DFT results

When TiGe (orthorhombic, Pmm2) is measured, the density is 5.86 g/cm³. Within r²SCAN, cubic TiGe (#198) (no spin) is found to have a density of 6.15 g/cm3, a cohesive energy of 4.75 eV atom⁻¹ and a N(EF) of 0.914 per eV per atom.
tetragonal ZrTiZn2 (#123) was studied in r²SCAN, where its shear modulus μ equals 57 GPa and its Young's modulus (Y) equals 148 GPa.
HgAuTeF (P21/m) was studied in r²SCAN, where its density equals 8.93 g/cm3, its energy relative to competing phases equals 136 meV atom⁻¹ and its cohesive energy equals 2.40 eV atom⁻¹.
the hexagonal SrGa2O4 (10-11) surface (#173) was studied in r²SCAN, where its surface energy per unit area equals 1.10 J m⁻².
trigonal Sr2TeCl2 (#164) was studied in r²SCAN+rVV10, where its highest principal lattice thermal conductivity (LTC) at room temperature from an r2SCAN phonon BTE calculation equals 3.12 W/(m·K).
monoclinic GaTaO4 (#13) (temperature: 300) was studied in Boltzmann equation in PET-MAD, on a structure that the potential relaxed and DFT didn't, where its coherence fraction κC/κL at room temperature (MLIP, BTE) equals 4.65 %, its τ_4ph⁻¹/τ_tot⁻¹ for heat-carrying phonons at room temperature (machine-learned potential, Boltzmann equation) equals 3.7 %, its MLIP-BTE mean free path Λ50 at 50% thermal conductivity accumulation at room temperature equals 32.3 nm, its lattice thermal conductivity along the a axis at room temperature from the Boltzmann transport equation with a machine learning interatomic potential equals 10.11 W/(m·K), its κL along b at room temperature (BTE, MLIP) equals 7.20 W/(m·K) and its κph ∥ c (300 K, BTE, ML potential) equals 12.44 W/(m·K).
InGeTe (P3m1) was studied in r²SCAN+rVV10, where its density equals 6.65 g/cm3, its energy relative to competing phases equals 316 meV atom⁻¹, its cohesive energy equals 3.03 eV atom⁻¹ and its N(EF) equals 0.50 per eV per atom.
orthorhombic V6O13 (#69) was studied in r²SCAN, where its K0 equals 184 GPa.
Within r²SCAN+U, tetragonal Ba3Mo2O7 (#139) is found to have a K0 of 129 GPa.
Within r²SCAN, orthorhombic La2BeO4 (#62) is found to have a density of 5.46 g/cm3, an energy relative to competing phases of 17 meV atom⁻¹ and a cohesive energy of 6.74 eV atom⁻¹.
Within Boltzmann equation in PET-MAD, on a structure that the potential relaxed and DFT didn't, orthorhombic BaAg2Te2 (#62) (temperature: 300) is found to have a coherence fraction κC/κL at room temperature (MLIP, BTE) of 30.95 %, a τ_4ph⁻¹/τ_tot⁻¹ for heat-carrying phonons at room temperature (machine-learned potential, Boltzmann equation) of 17.1 %, a MLIP-BTE mean free path Λ50 at 50% thermal conductivity accumulation at room temperature of 8.1 nm, a lattice thermal conductivity along the a axis at room temperature from the Boltzmann transport equation with a machine learning interatomic potential of 0.36 W/(m·K), a κL along b at room temperature (BTE, MLIP) of 0.53 W/(m·K) and a κph ∥ c (300 K, BTE, ML potential) of 0.38 W/(m·K).
Within r²SCAN, the (100) surface of Ti6CrCo5 (Cmmm) is found to have a surface energy per unit area of 2.27 J m⁻².
Within r²SCAN+rVV10, orthorhombic Cu2MgSiSe4 (#31) is found to have a formation enthalpy of -0.63 eV atom⁻¹.
rhombohedral Na3Ag3W2O6F6 (#148) was studied in DD-r²SCANH with spin-orbit coupling, where its theoretical electronic band gap equals 5.46 eV.
tetragonal MgGa2GeN4 (#121) was studied in DD-r²SCANH with spin-orbit coupling, where its theoretical electronic band gap equals 4.01 eV.
tetragonal Zr5VSb2 (#140) was studied in r²SCAN, where its density equals 7.16 g/cm3, its energy relative to competing phases equals 6 meV atom⁻¹, its cohesive energy equals 5.34 eV atom⁻¹ and its N(EF) equals 0.86 per eV per atom.